Within r2SCAN+D4, La6C2As5H6 (space group R-3m, No. 166) is found to have a volume of 20 Å³ per atom.
Within DFT (r2SCAN), SnIn2O4 (space group Fd-3m, No. 227) is found to have a volume of 15 Å³ per atom.
Within HSE06+D3, ordered In0.75Ga0.25N (space group I-42m, No. 121) is found to have a volume of 14 Å³ per atom.
CoZn3 (space group P63/mmc) was studied in r2SCAN+rVV10, where its volume equals 13 Å³ per atom.